First-principles data

r²SCAN predicts that a neutral vacant Pd site (site 1 of 2) in TiNi3-type ThPd3 (periodic cell with 32 atoms) has a mean outward relaxation of the nearest neighbours around the defect of -0.016 Å and a maximum host-atom displacement of 0.135 Å.

GGA-PBE predicts that a neutral vacant Ti site in TiSiO4 in No. 65 (periodic cell with 24 atoms) has a mean outward relaxation of the nearest neighbours around the defect of 0.105 Å and a maximum host-atom displacement of 0.241 Å.